gaseous SbCl3(NH3), name: amminetrichloroantimony by binary-encounter-Bethe (BEB) theory on Hartree-Fock orbitals with an ωB97M-V threshold (remark: not checked against measurements) → total EI cross section (10 eV) 0.0424 Å², total EI cross section (12 eV) 0.437 Å², total EI cross section (15 eV) 2.46 Å², total EI cross section (20 eV) 6.41 Å², total EI cross section (30 eV) 11.7 Å², total EI cross section (50 eV) 15.8 Å²
gas-phase reaction P(NiPr2)3 → PH(NiPr2)2 + iPrN=CMe2 by ωB97M(2)//PBE0-D3(BJ) (remark: not checked against measurements) → one-step enthalpic barrier at 298 K 324.0 kJ mol⁻¹
reaction Ir(CH2CHCHCH2)Cp(g) + 30/13 H2O(g) → Ir(s) + 10/13 CpH(g) + CH2CHCHCH2(g) + 15/13 CO2(g) + 5/2 H2(g) by CCSD(T) with measured sublimation enthalpies → change in enthalpy on reaction, ΔH, at 298 K 0.77 eV
dissociation of gaseous ReO$_{3}$(NH$_{2}$)⁻ into ReO$_{3}$⁻ and NH$_{2}$ by ωB97M-V//ωB97X-D3(BJ) (remark: not checked against measurements) → fragmentation energy at 0 K 1.86 eV
an interstitial O2 molecule in amorphous In2O3 by DD-PBE0 (remark: a learned potential made the glass; not checked against measurements, and a related check on crystals missed) → standard deviation over sites beside voids of the effective correlation energy U 0.59 eV
reaction Ta((CH3)3CNH2)N* → TaN* + (CH3)3CNH2* on N-terminated ε-TaN(10-11) by harmonic transition-state theory on RPBE//rev-vdW-DF2 → decadic logarithm of the forward rate coefficient in s⁻¹ at 200 °C -4.3, decadic logarithm of the forward rate coefficient in s⁻¹ at 300 °C -1.3, decadic logarithm of the forward rate coefficient in s⁻¹ at 400 °C 0.9, log₁₀(k_−1/s⁻¹), reverse step, per site with θ = 1 for each reacting adsorbate, T = 300 °C -1.7
bare (110) face of tungsten, reaction [S]* + HfCp(NMe2)3 → NMe2* + [S]Hf(C5H5)(NMe2)2* (HfCp(NMe2)3 = (cyclopentadienyl)tris(dimethylamido)hafnium) at a full inhibitor layer of benzenethiol (bound by PhSH → C6H5* + S* + ½ H2; 2.0 per nm²), 1.48 nm² periodic slab model by r2SCAN+rVV10 (remark: not checked against measurements) → ΔE, separated reactants → adsorbed products -0.22 eV, ΔE, separated reactants → separated products 3.25 eV
SiCl$_{4}$ adsorbed on the bare (100) facet of Cu, adsorbed without dissociation, 0.99/nm² by r2SCAN+rVV10 (remark: at best metastable, as a reacted form is lower in r2SCAN+rVV10) → shortest nonbonded distance from Cl of the adsorbed species to Cu of the substrate surface 3.08 Å, largest change in silicon-chlorine bond length on adsorption 0.006 Å
clean Si(111)-2×2 with adatoms, reaction SiHCl3(g) → SiCl3* + H* (dissociative adsorption; SiCl3 goes to the Si rest atom and H to the Si adatom) at an adatom and the nearest rest atom (bare Si and bare Si), 1.54 nm² cell by r2SCAN+rVV10 → Δμ$_{⊥}$ per cell (TS minus unreacted surface, positive toward vacuum) -0.69 e Å, net charge on the reacting H atom from Hirshfeld population analysis of the transition state -0.11 e, change in the cell's outward dipole (with the products adsorbed, from the surface before the step) -0.05 e Å
oxygen-vacancy–sulfur complex near the interface of an amorphous Al$_{2}$O$_{3}$ film on amorphous InGaZnO$_{4}$, a-InGaZnO$_{4}$ side of interface 2, d = 0.7 Å by hybrid DFT (HSE06) (remark: one site in one model; a lower structure may be missing; a nearby site is lower; a lower state of another sort isn't counted; includes a wider rearrangement of the stack; not checked against measurements) → energy gain on capture of a free S atom (positive if bound) without change of the charge state +2 1.79 eV
the gas-phase reaction SiCl3(CH2CH2CH3) + HOSiH2OSiH2OH → SiCl2(CH2CH2CH3)(OSiH2OSiH2OH) + HCl, second reactant: a molecular model of a pair of neighbouring silanols; surface modeled: silica by r2SCAN-D4//ωB97X-D3(BJ) (remark: not checked against measurements; a proton relay through the neighboring OH wasn't searched, and can be far lower; part of the path wasn't followed, so the barrier may be higher) → activation enthalpy at 298 K relative to the separated reactants on the singlet surface 49.6 kJ mol⁻¹
amorphous SiO$_{2}$ surface with an OH density of 4.1 nm⁻², reaction hexyne → C6H10(HO)* (in which the surface's Si-O bond parts, with what it took from the surface in brackets; hexyne = 3-hexyne), 1.45 nm² periodic slab model by ωB97M-V//r2SCAN+rVV10 (remark: r2SCAN+rVV10 missed its lab check on barriers; one patch of a glass that a learned potential made; the slab has a lower form) → barrier height measured from the adsorbed state 2.18 eV, apparent barrier (transition state vs. separated reactants) 1.32 eV
CoSi$_{2}$ [Fm$\bar{3}$m, No. 225], antimony at the silicon position ($\mathrm{Sb_{Si}}$) by PBEsol + defect scattering theory (remark: not checked against measurements) → specific residual resistivity (dilute limit) 0.979 μΩ cm per at.%
bare (0001) face of ruthenium, reaction [C5H6O2]H* + Ru(EtCp)(dmpd) → [C5H6O2]Ru(EtCp)* + Hdmpd (Ru(EtCp)(dmpd) = (2,4-dimethylpentadienyl)(ethylcyclopentadienyl)ruthenium) at a full inhibitor layer of acetylacetone (enol) (bound by Hacac → C5H7O2* + ½ H2; 2.5 per nm²), at a gas pressure of 10 Pa, in a 1.57 nm² simulation cell by transition-state theory on r2SCAN+rVV10 (remark: not checked against measurements; from a constrained structure, not a true saddle; the top may be a constrained point on the way into the layer; with estimated vibrations) → log10 of the prefactor of the reaction from the adsorbed state in s⁻¹ at 250 °C 14.0, log10 of the first-order rate constant for reaction of the adsorbed species, in s⁻¹, at 250 °C -5.3
gaseous CoMe, name: methylcobalt by PBE0-D3(BJ)//ωB97X-D3(BJ) (remark: not checked against measurements; a ground state's spin is unsure) → AEA 0.61 eV, vertical photodetachment energy of the anion 0.67 eV
F-atom loss on electron ionization of gaseous RhF(NH$_{2}$) (products: Rh(NH$_{2}$)⁺ + F + 2 e⁻) by CCSD(T)//ωB97X-D3(BJ) (remark: not checked against measurements; a ground state's spin is unsure) → 0 K thermochemical limit for the reaction 11.79 eV
β-Si3N4(0001) with 6.0 OH and 6.0 NH per nm², reaction O-H* + Hf(NMe2)4 → O-Hf(NMe2)3* + HNMe2 (Hf(NMe2)4 = tetrakis(dimethylamido)hafnium) at a full inhibitor layer of (dimethylamino)trimethylsilane (bound by SiMe3(NMe2) + H* → SiC3H9* + C2H7N; 2.0 per nm²), less one molecule per cell,, 1.50 nm² cell by ωB97M-V//r2SCAN+rVV10 (remark: not checked against measurements; from a constrained structure, not a true saddle; the slab has a lower form) → apparent barrier (transition state vs. separated reactants) -1.22 eV, barrier height measured from the adsorbed state 0.19 eV, shift of the transition-state energy by the inhibitor, inhibited less uninhibited surface, each at its best site -0.36 eV
hydroxylated α-Al2O3(0001), with 15.3 bridging OH per nm², surface O atom (bonded to 2 Al, and to Ta of the adsorbate; level with the adsorbate-free surface's top heavy atom) beside the adsorbed product of the step O-H* + TaCl5 → O-TaCl4* + HCl, coverage 0.73 per nm² by PBEsol ΔSCF on r2SCAN+rVV10 geometries (remark: its lab check passed, but had no case like this; the product may have lower forms) → O 1s core-electron binding energy (CEBE) from the adsorbate-free substrate's vacuum level on a scale anchored to one measured line 534.79 eV, O 1s BE shift from the substrate signal 0.45 eV
gaseous AuBr3, name: gold tribromide by ωB97X-D3(BJ) → zero point energy (ZPE) 0.063 eV
AlN with 8.33% cation-site In doping in the layered-hexagonal (h-BN-type) phase, layers held planar, ε$_{xx}$ = ε$_{yy}$ = -2% referred to the wurtzite phase's (0001) plane, one SQS realization, Al$_{44}$In$_{4}$N$_{48}$ by r2SCAN+rVV10 → average Bader charge per Al atom 2.52 e, average Bader charge per In atom 1.64 e, average Bader charge per N atom -2.45 e
underdense amorphous InGaZnO$_{4}$ of density 4.75 g/cm³, In atom (neighbours O at 2.06, 2.10, 2.14, 2.17 and 2.19 Å; nearest metal Zn at 3.08 Å), pristine structure from quench run 4 by DFT (r2SCAN) (remark: not checked against measurements; a learned potential made the glass) → initial-state chemical shift of the In 1s binding energy from its mean in the defect-free film -0.20 eV
polar orthorhombic (Pca21) HfO$_{2}$ with In on 3.12% of the cation sites and Ta on 3.12% of the cation sites, 0 GPa, Hf$_{30}$InTaO$_{64}$ quasirandom supercell, single configuration, single domain, 1-axis on the long axis, 3-axis on the polarization vector as defined from cubic fluorite by r2SCAN+rVV10 (remark: not checked against measurements) → piezoelectric charge coefficient (d33) -2.0 pm/V, piezoelectric charge coefficient (d31) -2.9 pm/V, piezoelectric charge coefficient (d32) -1.7 pm/V, piezoelectric charge coefficient (d15) -2.5 pm/V, piezoelectric charge coefficient (d24) 6.5 pm/V, d$_{33}$,f of a substrate-clamped film along the c axis -3.48 pm/V
gas-phase reaction AlH2(CH3) → Al(CH3) + H2 by r2SCAN-D4//PBE0-D3(BJ) (remark: the same calculation in ωB97M-V missed its lab check on main-group barriers) → enthalpy barrier at 298 K for one step 262.5 kJ mol⁻¹
transformation of HF plus SiH(OH)(SiH$_{3}$)(SnH$_{3}$) into SiF(OH)(SiH$_{3}$)(SnH$_{3}$) plus H$_{2}$ under aqueous conditions, in pure water, 1 M undissociated molecules, continuum solvation only by DLPNO-CCSD(T)/CBS//B3LYP-D4 plus ωB97M-V/SMD solvation (remark: checked against only a few measurements; the continuum hydrates HF too weakly) → change in Gibbs energy on reaction at 25 °C -104.6 kJ mol⁻¹